{"formula": "tetragonal CdZnGeSiN4", "sg": "I-4, tetragonal", "xc": "r²SCAN", "calculated density [g/cm^3]": 5.98, "ΔE vs. competing phases [meV atom⁻¹]": 54, "crystal binding energy relative to isolated atoms [eV per atom]": 4.25}
{"formula": "Ir3BeGa2", "sg": "P4mm", "xc": "r²SCAN", "calculated density [g/cm^3]": 15.64, "ΔE vs. competing phases [meV atom⁻¹]": -1, "crystal binding energy relative to isolated atoms [eV per atom]": 5.65, "DOS(E_F) [per eV per atom]": 0.15}